| Crystal | Symmetry | Case | Theory | Electronic density of states near the Fermi level (within about 0.4 eV) [states/eV per atom] |
|---|---|---|---|---|
| hexagonal Ba2 Ge1 Sn1 Zn2 | No. 187 | - | r2SCAN+SOC | 0.297 |
| CaCo4P2 | P42/mnm | Y substituting for Ca, 1 in 4 | PBEsol | 0.970 |
| orthorhombic Au1 C1 Ti3 | No. 63 | nitrogen on the carbon site, 1 in 6 | PBEsol | 0.768 |
| TaWCr4 | F-43m | - | PBEsol | 1.247 |